{"compound": "Ga dangling bond (backed by three N) with added H near the interface of SiO2 on the polar faces of Al0.25Ga0.75N", "system": "cation-polar (0001) Al0.25Ga0.75N/SiO2 interface #1, site 0.5 Å into Al0.25Ga0.75N", "method": "HSE", "remark": "one site in one model; a lower structure may be missing; not checked against measurements", "binding energy (positive if bound) relative to interstitial H 4.8 Å into the Al0.25Ga0.75N (Fermi level at the CBM of Al0.25Ga0.75N) [eV]": 2.10}